First-principles data

bare (10-10) face of GaN, F atom (bonded to Ga of the surface; F-surface Ga 1.75 Å) of reacted SF6 (split into F3S (on N), F (on N) and 2 × F (on Ga)), coverage 1.01 per nm²
functional: r2SCAN ΔSCF on r2SCAN+rVV10 geometries
remark: not checked against measurements; other products may be lower
core-level F 1s binding-energy shift (relative to F bonded to S in gaseous SF6): -6.40 eV
initial-state part of the F 1s shift (relative to F bonded to S in gaseous SF6): -4.20 eV
final-state (screening) part of the F 1s shift (relative to F bonded to S in gaseous SF6): -2.20 eV

antiparallel bilayer of Bi2Se3 midway between AbCaB CbAcB and AbCaB AcBaC stacking, sites lettered from the bottom, anions in capitals
functional: r2SCAN+rVV10
remark: not checked against measurements
energy relative to AbCaB CbAcB stacking: 25.70 meV per unit cell
interlayer spacing between the facing atomic planes: 3.045 Å

reaction dmap* → CH3N(CH3)CH2C(CH3)O* + H* on Al-terminated Ni2Al3(10-11), dmap: 1-dimethylamino-2-propoxide
functional: RPBE//rev-vdW-DF2
remark: not checked against measurements
reaction energy (each species adsorbed separately): 0.05 eV

outward diffusion of H at the Al-terminated Al3Ti(110) surface, the most weakly bound atom of an adsorbed layer of 10.0 H atoms/nm² (7 per cell), with the others left on the surface, from its most stable site 2.15 to 5 Å deep to that up to 2.15 Å deep
functional: BEEF-vdW on rescaled rev-vdW-DF2 geometries
remark: not checked against measurements
overall barrier (without zero-point energy): 0.94 eV

dissociation of adsorbed CH2CHCH2 into adsorbed CH2CHCH and H on the Co/Si-terminated CoSi2(110) surface
functional: rev-vdW-DF2
remark: this method missed its lab check
activation barrier from the adsorbed reactant: 0.66 eV

the reaction cyclo[C(CH3)(NCH3)N(CH3)Si]* → SiC(CH3)(NCH3)2* on Co(0001)
functional: harmonic transition-state theory on optB88-vdW//rev-vdW-DF2
remark: the same calculation in rev-vdW-DF2 missed its lab check on barriers; an earlier saddle may be higher; only an estimate, as no saddle converged
log10 of the forward rate constant in s⁻¹ (200 °C): 5.1
log10 of the forward rate constant in s⁻¹ (300 °C): 6.4
log10 of the forward rate constant in s⁻¹ (400 °C): 7.4
log10 of the backward rate constant in s⁻¹ (300 °C): 10.9

monoclinic ZrO2 [P21/c, #14], Ge-N pair (Ge_Zr–N_O), charge +3, on the O site with 3 Zr at 2.05 to 2.16 Å, atom: N with 2 O at 1.40 to 1.45 Å, 1 Ge at 1.89 Å and 1 Zr at 2.50 Å, part of the defect
functional: DFT (r2SCAN)
Bader charge of N (ground state): -0.20 e

a-InGaZnO4, bare surface, band of the Al-C stretch of CH3 bonded to Al (mixed with the motion of the slab's own bonds; one mode per cell) at the reacting site after the step AlMe2* → AlMe* + Me* (earlier: AlMe3 monomer dissociates at its bond to Me), 1.2 nm² cell
functional: DFT (PBEsol)
remark: one small patch, and a learned potential made the glass; the product may have lower forms
mean length of the stretching bonds: 1.940 Å

protonolysis reaction WClF5(g) + HCl(g) → WCl2F4(g) + HF(g)
functional: CCSD(T)//ωB97X-D3(BJ)
remark: the same calculation in ωB97M-V missed its lab check on transition metals' reaction enthalpies
reaction enthalpy at 298 K: 32.0 kJ/mol

substitutional palladium impurity on a host site 2.3 Å below the stepped (10-15) face of ruthenium
functional: BEEF-vdW on rescaled rev-vdW-DF2 geometries
remark: the same calculation in rev-vdW-DF2 missed its lab check on pure metals
substitution energy (Pd taken from solid Pd, Ru returned to solid Ru): 0.74 eV
segregation energy (from the like site 3.9 Å deep, negative if this site is favored): 0.19 eV

gaseous Si2Me6, name: hexamethyldisilane
functional: binary-encounter-Bethe (BEB) theory on G0W0 levels//ωB97X-D3(BJ)
remark: this method missed its lab check
peak total electron-impact ionization cross section: 27.0 Å²

amorphous In-Ga-Zn oxide (In:Ga:Zn = 2:3:1), O atom (neighbours Ga at 1.89 Å (which has 4 O), Zn at 2.02 Å (4 O), Zn at 2.04 Å (4 O), In at 2.13 Å (5 O); 2.64 Å from the defect) at an O vacancy (charge +2; the missing O was bonded to 2 In and 2 Ga; nearest metals Ga at 2.2 Å, In at 2.4 Å, In at 2.5 Å, Ga at 3.0 Å and Ga at 3.3 Å)
functional: LAK with a full core hole on r2SCAN geometries
remark: such values missed their lab check; a learned potential made the glass
shift of the onset of the O K-edge absorption (relative to the same atom without the defect): -0.26 eV
shift of the centroid of the O K-edge absorption (relative to the same atom without the defect): -0.11 eV

EtSH adsorbed on β-Si3N4(0001) with 6.0 Si-H and 6.0 NH per nm², coverage 0.67 per nm², intact
functional: r2SCAN+rVV10
remark: not checked against measurements
adsorption energy (negative if bound): -0.45 eV

NiAl [Pm-3m], in tension along [210], other stresses relaxed
functional: DFT (r2SCAN)
remark: past the first instability in r2SCAN
transverse strain (perpendicular to the load and to [001], at 45% tensile strain): -10.9 %

Mo2C [Pbcn, #60], S interstitial defect, most stable site, S takes a site of C and pushes that atom out, S next to 6 Mo, host C displaced off the lattice sites
functional: DFT (r2SCAN)
vibrational energy ħω of S in the fixed host (lowest of three modes): 41 meV
vibrational energy ħω of S in the fixed host (middle of three modes): 50 meV
vibrational energy ħω of S in the fixed host (highest of three modes): 55 meV

Ta/V(110), single adatom at a close-packed step
functional: RPBE
remark: the same calculation in r2SCAN+rVV10 missed its lab check on metal adatoms; the adatom is metastable, as it's lower once it enters or rearranges the surface; the program warned about an electronic state
adsorption energy at the step's foot, from the free atom (negative if bound): -7.007 eV

Si(001)/SiO2 interface, model 3, Si dangling bond (backed by three Si, a centre of the Pb family) near the interface, 0.9 Å into the Si from interface 1, total charge 0, reaction: Si-H + NH3 → Si-NH2 + H2
functional: HISS
remark: one path at one site in one model; not checked against measurements
energy of the initial state relative to the neutral passivated site alone and NH3 in the gas: 0.13 eV
energy of the transition state relative to the neutral passivated site alone and NH3 in the gas: 1.58 eV
energy of the final state relative to the neutral passivated site alone and NH3 in the gas: 0.35 eV

bare Al(111), ordered monolayer of the sulfonic acid C10H5F17O3S (R-SO3H → RSO3* + ½ H2, R = 1H,1H,2H,2H-perfluorodecyl), 3.63 molecules per nm², 1 per cell
functional: rev-vdW-DF2
remark: this kind of calculation missed its lab check; such tilts were far too large
tilt of the tails from the surface normal: 29 degrees

In-Ga-O in the amorphous phase (In:Ga at. ratio 1:5), O atom (bonded to 1 In and 3 Ga; 3.75 Å from the defect) at an O vacancy holding one H (charge +1; as H on metal; the missing O was bonded to 1 In and 2 Ga; nearest metals Ga at 2.0 Å, In at 2.1 Å, Ga at 3.0 Å, Ga at 3.1 Å and Ga at 3.6 Å)
functional: DFT (r2SCAN)
remark: such values missed their lab check; a learned potential made the glass
quadrupole coupling C_Q of ¹⁷O: -2.37 MHz
field-gradient asymmetry η: 0.25

one adsorbed Co atom on a (111)-oriented Au substrate compressed by 1.5% along both in-plane directions
functional: DFT (PBEsol)
remark: the same calculation in r2SCAN+rVV10 missed its lab check on metal adatoms
adsorption energy from the free atom (negative if bound): -3.203 eV

gaseous Cu(O2CH)2, name: bis(formato)copper
functional: binary-encounter-Bethe (BEB) theory on Hartree-Fock orbitals with an ωB97M-V threshold
remark: not checked against measurements; its ionization threshold is unsure
total electron-impact ionization cross section at 12 eV: 0.0395 Å²
total electron-impact ionization cross section at 15 eV: 0.470 Å²
total electron-impact ionization cross section at 20 eV: 1.98 Å²

WSi2 [I4/mmm, #139], interstitial Fe (Fe_i) diffusion
functional: optB86b-vdW on r2SCAN geometries
remark: not checked against measurements; a lower path may be missing
migration barrier (along [001]): 2.96 eV
migration barrier (in all three dimensions): 3.24 eV

bare Ag(111) substrate, ordered monolayer of the carboxylic acid C13H10O2 (R-COOH → RCOO* + ½ H2, R = biphenyl-4-yl), 3.47 molecules per nm², 1 per cell
functional: rev-vdW-DF2
mean number of bonds to the surface: 3 per molecule
mean bond length from the molecule's O to the surface's Ag: 2.37 Å

monoclinic HfO2, Zr-Zr pair (Zr_Hf–Zr_Hf), charge -1, spin 1/2, about C1 symmetry, nucleus: O with 2 Hf at 2.00 to 2.10 Å and 1 Zr at 2.09 Å, 2.09 Å from the atom with the most spin
functional: hybrid DFT (HSE06)
principal ¹⁷O hyperfine value (smallest in size): 1.73 MHz
principal ¹⁷O hyperfine value (middle in size): 1.96 MHz
principal ¹⁷O hyperfine value (largest in size): -8.90 MHz
core-polarization part of the isotropic ¹⁷O hyperfine coupling: 2.12 MHz